Se on Rh's site at the intrinsic stacking fault on (111) in Rh (space group Fm-3m) was studied in r²SCAN, where its Bader charge of Se at the site nearest the fault plane equals -0.11 e, its shortest interatomic distance from Se at the site adjacent to the fault plane (closest site) equals 2.674 Å, its QTAIM charge of Se at a site remote from the fault equals -0.11 e, its distance between Se and its closest neighboring atom, far from the fault equals 2.706 Å and its relaxation volume at a bulk-like site far from the fault plane equals 2.6 Å³.
Se substituting for As at the (111) coherent twin boundary in cubic BAs (space group F-43m) (rotational twin, charge state +1) was studied in r2SCAN (VASP), where its Bader charge of Se at the site nearest the fault plane equals -0.7 e, its d_min(Se–B) at the site closest to the fault plane equals 2.122 Å, its off-site shift Δr(Se) at the site closest to the fault equals 0.00 Å, its QTAIM charge of Se at a site remote from the fault equals -0.7 e, its smallest selenium–boron separation well away from the fault equals 2.120 Å and its off-center displacement of Se far from the fault equals 0.00 Å.
Se on As's site at the antiphase boundary on (110) in GaAs (space group F-43m) (after sliding sideways from the ideal structure, charge +1) was studied in r2SCAN (VASP), where its Bader charge of Se at the site nearest the fault plane equals -0.6 e, its d_min(Se–As) at the site closest to the fault plane equals 2.491 Å, its off-site shift Δr(Se) at the site closest to the fault equals 0.03 Å, its QTAIM charge of Se at a site remote from the fault equals -0.7 e, its smallest selenium–gallium separation well away from the fault equals 2.566 Å and its off-center displacement of Se far from the fault equals 0.00 Å.
Within r²SCAN, oxygen incorporated on the selenium sublattice (O_Se) in 2H-WSe2 (2H polytype, at the measured lattice, charge 0, atom: Se with 3 W at 2.52 to 2.53 Å, 4.2 Å from the defect) is found to have a ground-state partial charge on selenium from Bader analysis of -0.55 e and a Se Bader charge variation ΔQ with respect to the perfect lattice of 0.00 e.
Se on N's site in β-Si3N4 (space group P63/m) (charge -3, on the N site with 3 Si at 1.73 to 1.74 Å, atom: Se with 5 Si at 2.30 to 2.90 Å and 6 N at 2.67 to 2.93 Å, part of the defect) was studied in r²SCAN, where its ground-state partial charge on selenium from Bader analysis equals -1.25 e.
Se substituting for Si at the (111) coherent twin boundary in cubic Si (space group Fd-3m) (charge state 0) was studied in r2SCAN (VASP), where its Bader charge of Se at the site nearest the fault plane equals -0.8 e, its d_min(Se–Si) at the site closest to the fault plane equals 2.537 Å, its off-site shift Δr(Se) at the site closest to the fault equals 0.00 Å, its QTAIM charge of Se at a site remote from the fault equals -0.8 e, its smallest selenium–silicon separation well away from the fault equals 2.538 Å and its off-center displacement of Se far from the fault equals 0.00 Å.
Within r2SCAN (VASP), Se on Ge's site at the extrinsic stacking fault on (111) in Ge (space group Fd-3m) (charge 0) is found to have a Bader charge of Se at the site nearest the fault plane of -0.5 e, a d_min(Se–Ge) at the site closest to the fault plane of 2.590 Å, an off-site shift Δr(Se) at the site closest to the fault of 0.01 Å, a QTAIM charge of Se at a site remote from the fault of -0.5 e, a smallest selenium–germanium separation well away from the fault of 2.627 Å and an off-center displacement of Se far from the fault of 0.00 Å.
Within r²SCAN, Se on As's site at the coherent twin boundary on (111) in InAs (space group F-43m) (a rotation twin, charge +1) is found to have a Bader charge of Se at the site nearest the fault plane of -0.88 e, a shortest interatomic distance from Se at the site adjacent to the fault plane (closest site) of 2.761 Å, a QTAIM charge of Se at a site remote from the fault of -0.88 e and a distance between Se and its closest neighboring atom, far from the fault of 2.762 Å.
Se substituting for Ag at the (111) coherent twin boundary in cubic Ag (space group Fm-3m) was studied in r2SCAN (VASP), where its Bader charge of Se at the site nearest the fault plane equals -0.5 e, its d_min(Se–Ag) at the site closest to the fault plane equals 2.945 Å, its off-site shift Δr(Se) at the site closest to the fault equals 0.00 Å, its QTAIM charge of Se at a site remote from the fault equals -0.5 e, its smallest selenium–silver separation well away from the fault equals 2.942 Å and its off-center displacement of Se far from the fault equals 0.00 Å.
Within r2SCAN (VASP), Se on P's site at the coherent twin boundary on (111) in InP (space group F-43m) (a rotation twin, charge +1) is found to have a Bader charge of Se at the site nearest the fault plane of -0.8 e, a d_min(Se–In) at the site closest to the fault plane of 2.740 Å, an off-site shift Δr(Se) at the site closest to the fault of 0.00 Å, a QTAIM charge of Se at a site remote from the fault of -0.8 e, a smallest selenium–indium separation well away from the fault of 2.740 Å and an off-center displacement of Se far from the fault of 0.00 Å.
Within r²SCAN, (111) cleavage through a layer of substitutional Se on Al sites in cubic Al (space group Fm-3m) (selenium sheet concentration 3.63/nm², equivalent to 1 in every 4 primitive planar cells, neutral supercell, split at an interlayer distance of 2.30 Å and then relaxed, Se on the exposed face) is found to have a Bader charge on Se of -1.45 e, a shortest selenium-aluminum distance of 2.439 Å and a height h_Se above the highest host surface atom of 1.13 Å.
Substitutional Se on the Cu site at the (111) extrinsic stacking fault in cubic Cu (space group Fm-3m) was studied in r²SCAN, where its Bader charge of Se at the site nearest the fault plane equals -0.54 e, its shortest interatomic distance from Se at the site adjacent to the fault plane (closest site) equals 2.584 Å, its QTAIM charge of Se at a site remote from the fault equals -0.54 e, its distance between Se and its closest neighboring atom, far from the fault equals 2.585 Å and its relaxation volume at a bulk-like site far from the fault plane equals 7.8 Å³.
Within r²SCAN, Se on Ru's site at the I1 stacking fault on (0001) in Ru (space group P63/mmc) is found to have a Bader charge of Se at the site nearest the fault plane of -0.37 e, a shortest interatomic distance from Se at the site adjacent to the fault plane (closest site) of 2.69 Å, a QTAIM charge of Se at a site remote from the fault of -0.34 e, a distance between Se and its closest neighboring atom, far from the fault of 2.651 Å and a relaxation volume at a bulk-like site far from the fault plane of 2.6 Å³.
Within r²SCAN, Se substituting for N at an intrinsic stacking fault (ISF) on (111) in cubic GaN (space group F-43m) (charge state +1) is found to have a Bader charge of Se at the site nearest the fault plane of -0.93 e, a shortest interatomic distance from Se at the site adjacent to the fault plane (closest site) of 2.318 Å, a QTAIM charge of Se at a site remote from the fault of -0.91 e and a distance between Se and its closest neighboring atom, far from the fault of 2.313 Å.